Simulation summary

- sapphire (aluminium oxide), Na$_\text{Al}$, charge +1, spin 3/2, about C3 symmetry, nucleus: Al with 6 O at 1.78 to 2.03 Å, 1.96 Å from the atom with the most spin, mean of 3 alike: PBEsol on HSE06 geometries (remark: the ground state is unsure; the isotropic part lacks core polarization) isotropic hyperfine parameter a for ²⁷Al -4.74 MHz, b(²⁷Al) = (A$_{∥}$ − A$_{iso}$)/2 0.22 MHz
- 2H-aluminium nitride, (Ge$_\text{Al}$–Ga$_\text{Al}$) defect complex, charge 0, spin 1/2, about Cs symmetry, nucleus: Al with 4 N at 1.89 to 1.91 Å, 2.93 Å from the atom with the most spin, mean of 2 alike: PBEsol on HSE06 geometries (remark: this charge is never the stable one; the isotropic part lacks core polarization) isotropic hyperfine parameter a for ²⁷Al -6.18 MHz, b(²⁷Al) = (A$_{∥}$ − A$_{iso}$)/2 1.28 MHz